Si-Si bond cleavage in SiH(SiH3)2-SiH3 (a cluster model of silicon) by F⁻ in aqueous solution, 1 extra explicit H2O, 1 M etchant, associative mechanism by ωB97M-V/SMD//B3LYP-D4 (remark: this method missed its lab check; with so few waters the barrier may be far off) => gas-phase electronic part of the Gibbs energy barrier at 25 °C -92.8 kJ/mol, continuum solvation part of the Gibbs energy barrier at 25 °C 122.6 kJ/mol, zero-point part of the Gibbs energy barrier at 25 °C 1.0 kJ/mol, thermal enthalpy part of the Gibbs energy barrier at 25 °C 1.9 kJ/mol, entropic (-TΔS) part of the Gibbs energy barrier at 25 °C 38.6 kJ/mol
Si–H oxidation in Si(SiH3)2F–H (Si model cluster) by ClO⁻(aq), stepwise oxidation mechanism, 3 additional explicit waters, etchant concentration 1 mol/L by ωB97M-V/SMD//B3LYP-D4 (remark: this method missed its lab check; only the oxidant's O transfer was searched, and its Cl transfer may be much faster) => gas-phase electronic part of the Gibbs energy barrier at 25 °C 66.7 kJ/mol, continuum solvation part of the Gibbs energy barrier at 25 °C -3.7 kJ/mol, zero-point part of the Gibbs energy barrier at 25 °C -6.5 kJ/mol, thermal enthalpy part of the Gibbs energy barrier at 25 °C -1.0 kJ/mol, entropic (-TΔS) part of the Gibbs energy barrier at 25 °C 3.3 kJ/mol
reaction Sn(CH3)(OH)2-OSn(OH)2CH3 + NH3 (aqueous Sn–O cleavage, tin-oxo resist cluster model), 1 M etchant, 3 more waters treated explicitly, bond from the metal to the incoming group forms first by ωB97M-V/SMD//B3LYP-D4 (remark: this method missed its lab check; the metal has fewer neighbors than in many solids, so may react far more easily than its film; the metal may hold too few waters; ωB97M-V's barriers on metals are below measured ones; forms with a further bridge, which can be much lower, were left out) => gas-phase electronic part of the Gibbs energy barrier at 25 °C 34.9 kJ/mol, continuum solvation part of the Gibbs energy barrier at 25 °C -15.0 kJ/mol, zero-point part of the Gibbs energy barrier at 25 °C -1.0 kJ/mol, thermal enthalpy part of the Gibbs energy barrier at 25 °C -3.2 kJ/mol, entropic (-TΔS) part of the Gibbs energy barrier at 25 °C 8.1 kJ/mol
Si-O scission of Si(CF3)(OH)2-OSiH3 by HF2⁻ in water, modelling a low-k film or a silane-derived monolayer, 1 M etchant, 3 more waters treated explicitly, associative channel by ωB97M-V/SMD//B3LYP-D4 (remark: this method missed its lab check) => gas-phase electronic part of the Gibbs energy barrier at 25 °C 37.2 kJ/mol, continuum solvation part of the Gibbs energy barrier at 25 °C -2.5 kJ/mol, zero-point part of the Gibbs energy barrier at 25 °C -1.3 kJ/mol, thermal enthalpy part of the Gibbs energy barrier at 25 °C -0.2 kJ/mol, entropic (-TΔS) part of the Gibbs energy barrier at 25 °C -1.1 kJ/mol
H3O⁺-assisted cleavage of the Ge–Si bond by HF in water for the GeH2(OH)-SiH3 cluster model of SiGe, with 3 extra waters treated explicitly, 1 mol L⁻¹ preassembled etchant, direct pathway involving no adduct by ωB97M-V/SMD//B3LYP-D4 (remark: this method missed its lab check; ωB97M-V's barriers for Ge and SiGe are far above those from measured etch rates) => gas-phase electronic part of the Gibbs energy barrier at 25 °C 137.9 kJ/mol, continuum solvation part of the Gibbs energy barrier at 25 °C -27.6 kJ/mol, zero-point part of the Gibbs energy barrier at 25 °C 6.5 kJ/mol, thermal enthalpy part of the Gibbs energy barrier at 25 °C -0.4 kJ/mol, entropic (-TΔS) part of the Gibbs energy barrier at 25 °C 53.6 kJ/mol
aqueous H2O2 + HCl oxidation of the Si–H bond of SiH–H on the edge of a Si₁₀ cage (H-capped cluster model of Si(100)), concerted oxidation pathway, 3 extra explicit waters, 1 mol L⁻¹ pre-associated etchant by ωB97M-V/SMD//B3LYP-D4 (remark: this method missed its lab check; probably too high, as this functional overestimates saddles with a long O-O bond) => gas-phase electronic part of the Gibbs energy barrier at 25 °C 81.8 kJ/mol, continuum solvation part of the Gibbs energy barrier at 25 °C 13.8 kJ/mol, zero-point part of the Gibbs energy barrier at 25 °C -7.2 kJ/mol, thermal enthalpy part of the Gibbs energy barrier at 25 °C 3.6 kJ/mol, entropic (-TΔS) part of the Gibbs energy barrier at 25 °C 48.4 kJ/mol
Si-N bond-breaking reaction in wet etching of silicon nitride by aqueous F⁻ (cluster model SiF3-N(SiH3)2), 1 M etchant, 6 more waters treated explicitly, associative channel by ωB97M-V/SMD//B3LYP-D4 (remark: this method missed its lab check; ωB97M-V's Si-N barriers are far below those from measured etch rates) => gas-phase electronic part of the Gibbs energy barrier at 25 °C 97.1 kJ/mol, continuum solvation part of the Gibbs energy barrier at 25 °C -42.8 kJ/mol, zero-point part of the Gibbs energy barrier at 25 °C -13.1 kJ/mol, thermal enthalpy part of the Gibbs energy barrier at 25 °C -5.3 kJ/mol, entropic (-TΔS) part of the Gibbs energy barrier at 25 °C 13.1 kJ/mol
the aqueous cleavage of the Si-O bond of Si(OSiH3)(OH)2-OH (a cluster model of SiO2) by H2F3⁻, 3 further explicit waters, etchant at 1 mol/L, associative path by ωB97M-V/SMD//B3LYP-D4 (remark: this method missed its lab check) => gas-phase electronic part of the Gibbs energy barrier at 25 °C -89.4 kJ/mol, continuum solvation part of the Gibbs energy barrier at 25 °C 64.2 kJ/mol, zero-point part of the Gibbs energy barrier at 25 °C 13.7 kJ/mol, thermal enthalpy part of the Gibbs energy barrier at 25 °C -1.1 kJ/mol, entropic (-TΔS) part of the Gibbs energy barrier at 25 °C 58.1 kJ/mol